Crystal & Symmetry & Case & Theory & Remark & Result \\
\hline
reaction Mo((CH3)3CN)2Cl2(g) + 9 H2O2(g) → Mo(s) + 2 CH3CN(g) + 4 CO(g) + 2 HCl(g) + 14 H2O(g) & - & - & ωB97M(2) with measured sublimation enthalpies & the same calculation in ωB97M-V missed its lab check & reaction enthalpy ΔH at T = 298 K -23.27 eV \\
Pca2₁ Hf$_{0.5}$Zr$_{0.5}$O$_{2}$ with 6.25% Sc on cation sites, compensated by vacancies on 1.56% of O sites & - & (111)-oriented film at +3% epitaxial strain, biaxial, one Hf$_{15}$Zr$_{15}$Sc$_{2}$O$_{63}$ special quasirandom structure, uniform switching through the t-phase & DFT (r2SCAN) & not checked against measurements & energy barrier to polarisation reversal, ΔE$_{b}$ 19.0 meV per formula unit; total energy change on polarization reversal with the dopant configuration frozen 7.5 meV per formula unit; spontaneous polarisation along c, taken as half the switched charge 36.8 μC cm⁻² \\
interstitial F at the Σ5 symmetric tilt grain boundary (210)[001] in NiSi$_{2}$ with the fluorite (CaF2) structure & - & lowest-energy site, one solute atom per 1.30 nm² & DFT (r2SCAN) & - & nearest Si neighbour distance from the F solute 1.64 Å; Bader charge on the F solute atom -0.94 e; V$_{Vor}$(F solute) 16.0 Å3 \\
IGZO (InGaZnO$_{4}$) & P2/m & N$_{\mathrm{O}}$–Al$_{\mathrm{Zn}}$ complex, Ga and Zn ordered in rows, charge +1, spin 1/2, on the O site with 2 Ga and 2 Zn at a mean 2.03 Å, about Cs symmetry, nucleus: O with 2 Ga at 1.92 Å, 1 Zn at 2.03 Å and 1 Al at 2.22 Å, 2.79 Å from the atom with the most spin & hybrid DFT (HSE06) & - & isotropic part of the ¹⁷O hyperfine tensor -15.5 MHz; b(¹⁷O) in A∥ = a + 2b -4.45 MHz; e²qQ/h for ¹⁷O 3.81 MHz; quadrupolar asymmetry parameter η$_{Q}$ 0.54; atomic spin population (Voronoi partitioning) 0.024 electrons; s-orbital spin population in the atom's PAW sphere 0.002 electrons \\
gaseous Mo(C4H6)(CO)⁺ & - & doublet, cation of: (butadiene)(carbonyl)molybdenum & r2SCAN-D4//ωB97X-D3(BJ) & a ground state's spin is unsure & E$_{elec}$(S = 3/2) − E$_{elec}$(S = 1/2) 0.17 eV \\
rhombohedral molybdenum disulphide & - & Fe$_{\mathrm{i}}$ & DD-RSH-CAM & a lower state may be missing; may be too deep; less sure for a partly filled d or f shell; a less sure level; this method missed its lab check & (+2/+1) thermodynamic transition level above the valence band edge 0.86 eV; (+2/+1) thermodynamic transition level below the conduction band edge 0.52 eV \\
indium antimonide-I & - & H$_{\mathrm{i}}$, Δμ$_{i}$ = 0 for all elements, relative to the elemental phases & hybrid DFT (HSE06) & an unsure finite-size correction; not checked against measurements & defect formation energy at mid-gap 0.93 eV; favoured charge state with the Fermi energy at the middle of the band gap 1 e; defect formation energy of the +1 charge state for E$_{F}$ at the valence band edge 0.75 eV \\
non-crystalline In–Ga–Zn oxide with [In]:[Ga]:[Zn] = 3:2:1 & - & In atom (with a share of the trapped electrons; neighbours O at 2.11, 2.14, 2.28 and 2.57 Å; nearest metal In at 2.87 Å; 2.08 Å from the defect) at an O vacancy (charge 0; the missing O was bonded to 2 In and 2 Ga; nearest metals In at 2.1 Å, In at 2.1 Å, Ga at 2.1 Å, Ga at 2.4 Å and In at 3.5 Å) & LAK ΔSCF on r2SCAN geometries & not checked against measurements; a learned potential made the glass & In 3d BE shift vs. mean In BE of the defect-free film -0.45 eV \\
vanadium trialuminide (VAl$_{3}$) & I4/mmm & (001) facet, outer planes as cut: AlV/Al2/AlV/Al2 at depths of 0.0/2.1/4.1/6.2 Å, axes: 3.8 × 3.8 × 8.3 Å & optB88-vdW//rev-vdW-DF2 & not checked against measurements & surface energy γ (at mid-range chemical potentials) 2.27 J/m2 \\
H interstitial near the interfaces of a HfO$_{2}$/SiO$_{2}$/Si(001) gate stack & - & interface 1 (upper (001) face of Si, against SiO$_{2}$), 6.5 Å deep in Si, 2 bonded Si neighbours when charged +1, 1 when charged -1 & TASK & one site in one model; shallow levels aren't counted; its depth differs with its charge & stable charge state at the Si VBM 1 e; equilibrium charge state at E$_{F}$ = E$_{C}$ in Si -1 e \\
RuO adsorbed on Ru(0001) & - & - & RPBE//rev-vdW-DF2 & the same calculation in rev-vdW-DF2 missed its lab check & ΔE$_{f}$ (vs. Ru(s), H$_{2}$O(g), H$_{2}$(g)) 1.20 eV \\
one H substituting for O in amorphous In-Ga-Zn oxide (In:Ga:Zn = 10:1:1) & - & mean over 5 sites with 3 In around the site, Fermi level at the conduction band minimum, against ½O2 and ½H2 & hybrid DFT (HSE06) & a learned potential made the glass; not checked against measurements & energy of formation for charge state +1 2.55 eV \\